{"compound": "Y5HfN6", "space_group": "C2/m", "method": "r²SCAN", "electronic density of states N(EF) with SO coupling [per eV per atom]": 0.12, "binding energy per atom relative to free atoms (SOC included) [eV per atom]": 6.58}
{"compound": "rhombohedral Cd3GeCl8", "space_group": "R-3m", "method": "r2SCAN+rVV10", "nearest-neighbour bond length d(Cd–Cl) [Å]": 2.64, "nearest-neighbour bond length d(Ge–Cl) [Å]": 2.68}
{"compound": "cubic platinum dinitride (PtN2)", "space_group": "Pa-3", "system": "O_N defect", "method": "r2SCAN with HSE06 band edges", "FWHM at room temperature of the luminescence from hole capture by a centre of charge 0 [eV]": 0.56}
{"compound": "monoclinic LaAg2F6", "space_group": "C2/m", "system": "(20-1) face, top layer F, then Ag, F and F", "method": "r²SCAN", "surface formation energy [J/m^2]": 0.16}
{"compound": "δ-germanium disulphide", "system": "As_Ge defect", "method": "HSE", "ε(0/+1) − Ev [eV]": 1.89, "donor ionization energy (0/+1) [eV]": 1.47, "acceptor ionization energy (−1/0) [eV]": 2.15, "Ec − ε(−1/0) [eV]": 1.21}
{"compound": "cubic VRuAs", "space_group": "F-43m", "system": "(110) face, top layer VRuAs, then VRuAs, from the bulk band edges", "method": "HSE", "E_vac − E_CBM [eV]": 3.37}
{"compound": "monoclinic La3ONS2", "space_group": "C2/m", "system": "C_N defect", "method": "r2SCAN with HSE06 band edges", "no. of unpaired e⁻ (charge +2)": 3, "no. of unpaired e⁻ (charge +1)": 2, "no. of unpaired e⁻ (charge 0)": 1, "no. of unpaired e⁻ (charge -1)": 0.00}
{"compound": "monoclinic Tb3Pd7P4", "space_group": "C2/m", "method": "r²SCAN", "heat of formation [eV per atom]": -1.08}
{"compound": "zinc telluride (ZnTe)", "system": "interstitial tantalum diffusion, singly positive, unpaired electrons: 2", "method": "HSE", "remark": "The search reached its limit of time before it had tried every likely hop, so a lower path is likelier than usual; this method missed its lab check", "migration energy Em for 3D transport [eV]": 1.35}
{"compound": "Si2N2O", "space_group": "Cmc21", "system": "Al on Si's site next to C on N's site", "method": "HSE", "remark": "shallow levels aren't counted", "min. stable charge state [e]": -2}
{"compound": "cubic carbon (C)", "space_group": "Fd-3m", "system": "N_C–O_C", "method": "r²SCAN", "ε(0/+1) − Ev [eV]": 1.81, "acceptor ionization energy (−1/0) [eV]": 3.78}
{"compound": "B-ditantalum pentoxide", "system": "Zr_Ta defect", "method": "r2SCAN with HSE06 band edges", "ε(0/+1) − Ev [eV]": 0.79, "donor ionization energy (0/+1) [eV]": 3.90, "acceptor ionization energy (−1/0) [eV]": 0.83, "Ec − ε(−1/0) [eV]": 3.86}
{"compound": "3R-copper aluminum dioxide", "system": "Mn_Cu defect", "method": "r2SCAN with HSE06 band edges", "FWHM at room temperature of the luminescence from hole capture by a centre of charge 0 [eV]": 0.34}
{"compound": "hexagonal Gd3ZnAlS7", "space_group": "P63", "system": "(10-10) face, top layer half a layer of Zn, then S, from the bulk band edges", "method": "HSE", "E_vac − E_CBM [eV]": 3.18}
{"compound": "orthorhombic stannous selenide", "space_group": "Pnma", "system": "In_Sn defect", "method": "r2SCAN+rVV10 with HSE06 band edges", "no. of unpaired e⁻ (charge +1)": 0.00, "no. of unpaired e⁻ (charge 0)": 1, "no. of unpaired e⁻ (charge -1)": 0.00}
{"compound": "rhombohedral MgCdSe2", "space_group": "R3m", "system": "Li_Cd defect, defect formation energy minimized over growth conditions", "method": "r2SCAN+rVV10 with HSE06 band edges", "remark": "further charges may be stable", "defect formation energy with EF halfway between the VBM and CBM [eV]": 0.34}
{"compound": "tetragonal dinickel boride (Ni2B)", "space_group": "I4/mcm", "system": "dilute Mg_Ni defect", "method": "r²SCAN", "dissolution energy at saturation [eV]": 1.23, "solute relaxation volume [Å³ per solute atom]": 5.0}
{"compound": "monoclinic Li5TaO5", "space_group": "C2/m", "system": "Co_Li defect, 4i Wyckoff site with reduced coordinates (0.29, 0, 0.15)", "method": "r2SCAN with HSE06 band edges", "emission linewidth at room temperature for electron capture by the +2 charge state [eV]": 0.76}
{"compound": "SrSnS3", "space_group": "Pnma", "system": "Al on Sn's site, in the growth that favours it most", "method": "r2SCAN with HSE06 band edges", "formation energy at the VBM for charge state +1 [eV]": 1.18, "formation energy at the VBM for charge state 0 [eV]": 1.37, "formation energy at the VBM for charge state -1 [eV]": 1.82}
{"compound": "monoclinic CdSnSbP", "space_group": "Cc", "system": "(11-1) face, top layer half a layer of Sb, then Sn, Sb and Sn", "method": "r2SCAN+rVV10", "workfunction [eV]": 4.27}
{"compound": "monoclinic yttrium cyanamide (Y2(CN2)3)", "space_group": "C2/m", "system": "V_Y defect", "method": "HSE", "remark": "further charges may be stable", "ε(−2/−1) − Ev [eV]": 1.13, "Ec − ε(−2/−1) [eV]": 2.43, "ε(−3/−2) − Ev [eV]": 1.39, "Ec − ε(−3/−2) [eV]": 2.18}
{"compound": "tetragonal PdB2O4", "space_group": "I-42d", "system": "Be_B defect, 8d: 1.0, 0.25, 0.12", "method": "r2SCAN with HSE06 band edges", "remark": "further charges may be stable", "no. of unpaired e⁻ (charge 0)": 1, "no. of unpaired e⁻ (charge -1)": 0.00}
{"compound": "orthorhombic yttrium oxytungstate (Y2WO6)", "space_group": "P212121", "system": "(011) face, top layer half a layer of O, then O, from the bulk band edges", "method": "HSE", "ionization potential (IP) [eV]": 7.25}
{"compound": "monoclinic HfVS4", "space_group": "C2/m", "method": "r2SCAN+rVV10", "computed monolayer band gap in one spin channel [eV]": 0.81}
{"compound": "MgAgSb", "space_group": "I-4c2", "system": "Cr on Mg's site, in the growth that favours it most", "method": "r2SCAN with HSE06 band edges", "remark": "further charges may be stable", "formation energy at the VBM for charge state +1 [eV]": 0.93, "formation energy at the VBM for charge state 0 [eV]": 0.69}
{"compound": "orthorhombic AgZnPS4", "space_group": "Pna21", "system": "Al_Zn defect, defect formation energy minimized over growth conditions", "method": "r2SCAN with HSE06 band edges", "remark": "further charges may be stable", "formation energy at the VBM for charge state +1 [eV]": -0.68, "formation energy at the VBM for charge state 0 [eV]": 1.77, "formation energy at the VBM for charge state -1 [eV]": 4.21, "formation energy at the VBM for charge state -2 [eV]": 7.52, "formation energy at the VBM for charge state -3 [eV]": 10.55}
{"compound": "hexagonal La3ZnGaSe7", "space_group": "P63", "system": "Zr_La defect, defect formation energy minimized over growth conditions", "method": "r2SCAN+rVV10 with HSE06 band edges", "remark": "further charges may be stable", "defect formation energy with EF halfway between the VBM and CBM [eV]": 1.69}
{"compound": "cubic CdZn3Te4", "space_group": "P-43m", "system": "(210) face, top layer half a layer of CdZn, then Te", "method": "r2SCAN+rVV10", "shift of the outer Cd atoms toward the vacuum, relative to the slab midplane [Å]": -0.94, "shift of the outer Zn atoms toward the vacuum, relative to the slab midplane [Å]": -1.08}
{"compound": "orthorhombic Sr3In5", "space_group": "Cmcm", "system": "(100) face, top layer Sr3In5, then Sr3In5", "method": "r²SCAN", "mean tensile surface stress (τ11 + τ22)/2 [N/m]": 0.8}
{"compound": "triclinic Y2SiO4(CO3)", "space_group": "P-1", "system": "(100) face, top layer O, then 2 O, from the bulk band edges", "method": "r²SCAN", "E_vac − E_CBM [eV]": 1.98}
{"compound": "tetragonal TaVO5", "space_group": "P4/n", "system": "(100) face, top layer O, then O and TaVO, from the bulk band edges", "method": "r²SCAN", "ionization potential (IP) [eV]": 8.09}
{"compound": "SnxGe1−xO2 (x = 0.881)", "space_group": "P42/mnm", "system": "random-alloy phase", "method": "r²SCAN", "average first-neighbour Sn–O interatomic distance [Å]": 2.06, "average first-neighbour Ge–O interatomic distance [Å]": 1.93}